DFT results

Zr2Mo2C3 [C2/m] was studied in r2SCAN, where its nearest-neighbour bond length d(Mo–C) equals 2.07 angstrom and its nearest-neighbour bond length d(Zr–C) equals 2.28 angstrom.
Mg2ZnWO6 [R3] was studied in r2SCAN, where its nearest-neighbour bond length d(W–O) equals 1.85 angstrom, its nearest-neighbour bond length d(Zn–O) equals 1.94 angstrom and its nearest-neighbour bond length d(Mg–O) equals 2.01 angstrom.
Mg2Mo3O8 [P63mc] was studied in r2SCAN+U, where its nearest-neighbour bond length d(Mg–O) equals 1.89 angstrom and its nearest-neighbour bond length d(Mo–O) equals 2.00 angstrom.
tetragonal Na₂CaP₄O₁₂ [P4/nbm] was studied in r2SCAN, where its nearest-neighbour bond length d(P–O) equals 1.48 angstrom, its nearest-neighbour bond length d(Na–O) equals 2.29 angstrom and its nearest-neighbour bond length d(Ca–O) equals 2.46 angstrom.
Within r2SCAN, InW3O9 [P6mm] is found to have a nearest-neighbour bond length d(W–O) of 1.89 angstrom and a nearest-neighbour bond length d(In–O) of 2.84 angstrom.
Within r2SCAN+U, trigonal Mg₂VO₃ (magnesium vanadium oxide) [P-3m1] is found to have a nearest-neighbour bond length d(Mg–O) of 2.09 angstrom and a nearest-neighbour bond length d(V–O) of 2.17 angstrom.
Ba2FeGe2O7 [P-421m] was studied in r2SCAN+U, where its nearest-neighbour bond length d(Ge–O) equals 1.73 angstrom, its nearest-neighbour bond length d(Fe–O) equals 2.00 angstrom and its nearest-neighbour bond length d(Ba–O) equals 2.70 angstrom.
Within r2SCAN, YIrO5 [C2/c] is found to have a nearest-neighbour bond length d(Ir–O) of 1.77 angstrom and a nearest-neighbour bond length d(Y–O) of 2.22 angstrom.
Within r2SCAN, CeMg2Si2-type BaPd₂As₂ is found to have a nearest-neighbour bond length d(Pd–As) of 2.56 angstrom and a nearest-neighbour bond length d(Ba–As) of 3.48 angstrom.
orthorhombic Rb₂Hg₃Te₄ (rubidium mercury telluride) [Pbcn] was studied in r2SCAN+rVV10, where its nearest-neighbour bond length d(Hg–Te) equals 2.71 angstrom and its nearest-neighbour bond length d(Rb–Te) equals 3.64 angstrom.
Within r2SCAN+rVV10, trigonal In₂VTe₄ (indium vanadium telluride) [P-3m1] is found to have a nearest-neighbour bond length d(In–Te) of 2.73 angstrom and a nearest-neighbour bond length d(V–Te) of 2.84 angstrom.
orthorhombic Ag₅VS₄F₂ [Amm2] was studied in r2SCAN, where its nearest-neighbour bond length d(V–S) equals 2.17 angstrom and its nearest-neighbour bond length d(Ag–F) equals 2.37 angstrom.
monoclinic Ba₂Ir₃O₈ (barium iridium oxide) [C2/m] was studied in r2SCAN, where its nearest-neighbour bond length d(Ir–O) equals 1.99 angstrom and its nearest-neighbour bond length d(Ba–O) equals 2.54 angstrom.
distorted perovskite calcium hafnium sulfide was studied in r2SCAN, where its nearest-neighbour bond length d(Hf–S) equals 2.53 angstrom and its nearest-neighbour bond length d(Ca–S) equals 2.81 angstrom.
Within r2SCAN, rhombohedral barium carbodiimide [R-3c] is found to have a nearest-neighbour bond length d(C–N) of 1.23 angstrom and a nearest-neighbour bond length d(Ba–N) of 2.75 angstrom.
Within r2SCAN, orthorhombic Sr₄(CN₂)N₂ [Pnma] is found to have a nearest-neighbour bond length d(C–N) of 1.23 angstrom and a nearest-neighbour bond length d(Sr–N) of 2.48 angstrom.
Within r2SCAN+U, tetragonal SrCrF₄ (strontium chromium fluoride) [I4/mcm] is found to have a nearest-neighbour bond length d(Cr–F) of 1.97 angstrom and a nearest-neighbour bond length d(Sr–F) of 2.49 angstrom.
Within r2SCAN+U, orthorhombic CaNi₂Fe(PO₄)₃ [Imma] is found to have a nearest-neighbour bond length d(P–O) of 1.52 angstrom, a nearest-neighbour bond length d(Fe–O) of 1.95 angstrom, a nearest-neighbour bond length d(Ni–O) of 2.05 angstrom and a nearest-neighbour bond length d(Ca–O) of 2.58 angstrom.
Within r2SCAN, tetragonal ThGeSe [I4/mmm] is found to have a shortest Ge–Ge distance of 2.87 angstrom and a nearest-neighbour bond length d(Th–Se) of 3.04 angstrom.
cubic Sr₃B₂N₄ [Pm-3m] was studied in r2SCAN, where its nearest-neighbour bond length d(B–N) equals 1.34 angstrom and its nearest-neighbour bond length d(Sr–N) equals 2.48 angstrom.
monoclinic CuAuSe₄ (copper gold selenide) [P2₁/m] was studied in r2SCAN, where its nearest-neighbour bond length d(Cu–Se) equals 2.40 angstrom, its shortest Se–Se distance equals 2.41 angstrom and its nearest-neighbour bond length d(Au–Se) equals 2.50 angstrom.
BiPdSe [P213] was studied in r2SCAN, where its nearest-neighbour bond length d(Pd–Se) equals 2.65 angstrom and its nearest-neighbour bond length d(Bi–Pd) equals 2.75 angstrom.
cubic Sr₂FeH₆ (strontium iron hydride) [Fm-3m] was studied in r2SCAN, where its nearest-neighbour bond length d(Fe–H) equals 1.61 angstrom and its nearest-neighbour bond length d(Sr–H) equals 2.63 angstrom.
Within r2SCAN, Sr2GaNbO6 [I4/m] is found to have a nearest-neighbour bond length d(Ga–O) of 1.98 angstrom, a nearest-neighbour bond length d(Nb–O) of 1.98 angstrom and a nearest-neighbour bond length d(Sr–O) of 2.64 angstrom.